formula  symmetry  system  method  quadrupolar coupling constant of ⁹¹Zr [MHz]  Voronoi atomic spin population ρ [electrons]
monoclinic ZrO2  P21/c  Hf on Zr's site next to N on O's site, charge +2, spin 1/2, on the O site with 3 Zr at a mean 2.09 Å, about C1 symmetry, nucleus: Zr with 7 O at 2.07 to 2.31 Å, 3.15 Å from the atom with the most spin  r2SCAN on HSE06 geometries  -43.5  0.007